DFT results

- tetragonal NiFeLi<sub>2</sub>O<sub>4</sub> (I-4m2), neutral lithium vacancy (site 1 of 2), 32-atom cell: r2SCAN (remark: doubtful) density of states N(E) averaged over approximately E<sub>F</sub> ± 0.4 eV 0.345 states/eV per atom, spin polarisation of the electronic states near the Fermi level -5.45 %, total spin moment per cell 17.21 Bohr magnetons